Computed values

G0W0@ωB97X-D3(BJ)//ωB97X-D3(BJ) predicts that gaseous VI4 (name: vanadium tetraiodide) (remark: not checked against measurements) has a binding energy of occupied level 1 (counted from the highest, with levels of like energy grouped) of 8.8 eV, a binding energy of occupied level 2 (counted from the highest, with levels of like energy grouped) of 9.5 eV, a binding energy of occupied level 3 (counted from the highest, with levels of like energy grouped) of 10.7 eV, a binding energy of occupied level 4 (counted from the highest, with levels of like energy grouped) of 10.7 eV, a binding energy of occupied level 5 (counted from the highest, with levels of like energy grouped) of 10.8 eV and a binding energy of occupied level 6 (counted from the highest, with levels of like energy grouped) of 11.0 eV.
G0W0@ωB97X-D3(BJ)//ωB97X-D3(BJ) predicts that gaseous MgCp(NHtBu) (name: (tert-butylamido)(cyclopentadienyl)magnesium) has a binding energy of occupied level 1 (counted from the highest, with levels of like energy grouped) of 7.7 eV.